Calculated properties

formula  space group  system  functional  remark  result
a-In–Ga–Zn–O with cation ratio In:Ga:Zn = 1:4:1  -  O atom (neighbours Ga at 1.80 Å (which has 4 O), Ga at 2.03 Å (3 O), In at 2.11 Å (5 O); 3.17 Å from the defect) at an O vacancy (charge 0; the missing O was bonded to 1 In and 3 Ga; nearest metals Ga at 1.5 Å, Ga at 2.0 Å, Ga at 2.4 Å, In at 2.5 Å and Ga at 3.2 Å), smeared by 1 eV, energy axis anchored to the peak position measured for ZnO  LAK with a full core hole on r²SCAN geometries  such values missed their lab check; a learned potential made the glass  onset of the O K-edge absorption (where the cross-section reaches 0.25 Mb) 531.50 eV; centroid of the O K-edge absorption (over 528 to 548 eV) 538.42 eV; peak energy of the O K-edge absorption (1st of 3 peaks) 533.5 eV; peak energy of the O K-edge absorption (2nd of 3 peaks) 535.8 eV; peak energy of the O K-edge absorption (3rd of 3 peaks) 544.8 eV
low-density non-crystalline InGaZnO4 (mass density 5.24 g/cm³)  -  O atom (of a hydroxyl; neighbours Ga at 1.94 Å (which has 5 O), In at 2.31 Å (6 O); H at 0.968 Å; 0.97 Å from the defect) at interstitial H (charge +1; as a hydroxyl; nearest metals Ga at 2.4 Å, Ga at 2.6 Å, In at 2.8 Å, In at 3.1 Å and Zn at 3.3 Å)  LAK ΔSCF on r²SCAN geometries  a learned potential made the glass; includes a lasting rearrangement of the glass; without the cell's charged background, about 0.2 eV higher per unit of positive charge  core-level O 1s binding-energy shift (relative to its element's mean in the defect-free film) 1.51 eV
ScAl  Pm-3m  Zr in solid solution, chemical potentials bounded by the elemental phases or spontaneous vacancy formation, competing compounds not considered  optB86b-vdW on r²SCAN geometries  the same calculation in r2SCAN missed its lab check; this route is in doubt  equilibrium activation energy of diffusion by Sc vacancies, from its most stable site (Sc-rich) 3.20 eV; equilibrium activation energy of diffusion by Sc vacancies, from its most stable site (Al-rich) 1.69 eV
lattice diffusion of Nb in Cu  -  -  RPBE  the same calculation in r2SCAN missed its lab check  activation energy including any defect formation 1.59 eV
amorphous SiO2 surface with 4.1 OH nm⁻²  -  etch step (*O)SiF3 + HF(g) + NH3(g) → *OH + NH3(g) + SiF4(g) (HF breaking the last Si-O back bond, with NH3 as the proton's relay; once the site has reacted with 1 HF), starting geometry around one Si atom: Si-F bonds of 1.56, 1.57 and 1.57 Å, Si-O bond of 1.59 Å, in a cell of 1.45 nm²  ωB97M-V//r²SCAN+rVV10 with a CCSD(T) cluster correction  not checked against measurements; one patch of a glass that a learned potential made; one site of one small amorphous model; the product is barely a minimum; the surface is metastable, as it has a lower form  reaction energy (from the separated reactants to the adsorbed products, before desorption) -0.94 eV
uncovered (110) face of molybdenum  -  band of the C-C stretch of CH3 bonded to C (2 modes per cell) at the reacting site after the step ZnEt2 → ZnEt* + Et*, A_cell = 1.1 nm²  rev-vdW-DF2  not checked against measurements; the product may have lower forms  infrared intensity (per cell, field normal to the surface) 1.0 km/mol
orthorhombic-phase Hf0.5Zr0.5O2 with TiN(111) top and bottom electrodes  -  added F atom (bonded to 2 Ti at 2.16 to 2.23 Å and 2 Hf at 2.35 to 2.37 Å; 1.4 Å outside the electrode's outer plane that the polarization points away from) at F on O's site (1.4 Å outside the electrode's outer plane that the polarization points away from) in a stack  PBEsol ΔSCF on r²SCAN geometries  atoms' shifts narrowly missed their lab check; one small model of the interface; atoms move off their sites; the stack's own moments are left out; the oxide's binding energies are probably too high  core-level F 1s binding energy (from the Fermi level, calibrated to one measured line) 686.13 eV
clean Si(001)-2×1  -  band of the twist of BH2 bonded to Si and Sn (mixed with the bend of SiH bonded to B, two Si and Sn; one mode per cell) at the reacting site after the step BH3(g) → BH2* + H* (at the two atoms of one dimer (bare Si and bare Sn)), 2.4 nm² cell  rev-vdW-DF2  the product may have lower forms  harmonic wavenumber 635 cm-1
Si₂Ge≡Si• centre near the interface of SiO2 on Si0.5Ge0.5(001) pseudomorphically strained to Si  -  0.8 Å into the Si0.5Ge0.5 from interface 2, total charge 0, reaction: Si• + NH3 → Si-NH2 + H  r²SCAN + harmonic transition-state theory  one path at one site in one model; the bonds that change differ from those named; the released atom ends up bonded, not free; only H's modes are counted; no tunnelling; not checked against measurements  kinetic isotope effect on the forward rate, hydrogen over deuterium (at 125 °C) 6.2; kinetic isotope effect on the forward rate, hydrogen over deuterium (at 400 °C) 2.9; kinetic isotope effect on the reverse rate, hydrogen over deuterium (at 125 °C) 2.4; kinetic isotope effect on the reverse rate, hydrogen over deuterium (at 400 °C) 1.8
clean Ru(0001) single-crystal surface  -  ordered monolayer of the carboxylic acid C7H5F9O2 (R-COOH → RCOO* + ½ H2, R = 1H,1H,2H,2H-perfluorohexyl), areal density 2.27 nm⁻², 1-molecule supercell  r²SCAN+rVV10 on rev-vdW-DF2 geometries  not checked against measurements  reaction energy per molecule (from the uncoated surface and the gas, negative if favourable) -1.91 eV; work function of the uncoated surface 5.16 eV
a-In–Ga–Zn–O with cation ratio In:Ga:Zn = 1:1:2  -  O atom (bonded to 2 In and 1 Ga; 2.42 Å from the defect) at interstitial H (charge -1; as a hydroxyl; nearest metals Zn at 2.4 Å, In at 2.6 Å, In at 2.7 Å, Ga at 2.9 Å and Zn at 2.9 Å)  HSE06 on r²SCAN geometries  such values missed their lab check; a learned potential made the glass; it may ionize in a larger cell; metals trap two of the electrons, and in HSE06 such forms are almost never as stable as charge +1; includes a lasting rearrangement of the glass  quadrupole coupling C_Q of ¹⁷O 4.55 MHz
gaseous Se(NMe2)  -  name: (dimethylamido)selenium  binary-encounter-Bethe (BEB) theory on Hartree-Fock orbitals with an ωB97M-V threshold  not checked against measurements  total electron-impact ionization cross section at 8 eV 0.0228 Å²
LiNbO3-type LiTaO3  -  Pd replacing Ta, atoms exchanged with reservoirs of the pure elements  HSE06  a hybrid suits this metal reservoir poorly; not checked against measurements  formation energy with Fermi level in mid gap 10.24 eV; most stable charge with Fermi level in mid gap -1 e; formation energy with Fermi level at valence band top (charge +2) 9.51 eV; formation energy with Fermi level at valence band top (charge +1) 10.53 eV; formation energy with Fermi level at valence band top (charge 0) 11.72 eV; formation energy with Fermi level at valence band top (charge -1) 12.96 eV
MoSi2  I4/mmm  neutral Si-site vacancy, referenced to elemental Si  RPBE on rescaled r²SCAN geometries  not checked against measurements; vacancy energies converge slowly with the cell's size in this crystal  formation energy 2.1 eV
first transition state in the aqueous oxidation of the Si-Si bond of Si(SiH3)2F-SiH3 (a cluster model of silicon) by peracetic acid with HF  -  3 further explicit waters, etchant at 1 mol/L, its parts already together, multistep oxidation; at this point: Si-O forms and H transfer  B3LYP-D4/C-PCM  -  Si-Si distance (bond to the leaving group) 2.354 Å; magnitude of the imaginary frequency 274 cm-1; Si-O distance (forming bond) 2.222 Å; angle between the forming bond and the bond to the leaving group 82 degrees
β-ZrF4(100) plus one ZrF4 formula unit  -  reaction Zr* + 4 F* + 4 CH3OH(g) → Zr(OCH3)4(g) + 4 HF(g) at the added Zr atom (originally bonded to 6 F), A = 1.54 nm² per surface cell  ωB97M-V//r²SCAN+rVV10  r2SCAN+rVV10 missed its lab check on which materials etch  overall reaction energy per atom removed 3.89 eV